Simulation summary

[DFT (PBEsol)] diffusion of P along the fcc Ir Σ5 (210)[001] symmetric tilt GB (remark: the same calculation in r2SCAN missed its lab check): migration energy of the P–vacancy pair on Ir sites along [001] = 1.55 eV, migration energy of the P–vacancy pair on Ir sites along [1-20] = 1.96 eV, P interstitial(cy) migration barrier along [001] = 1.46 eV, P interstitial(cy) migration barrier along [1-20] = 1.91 eV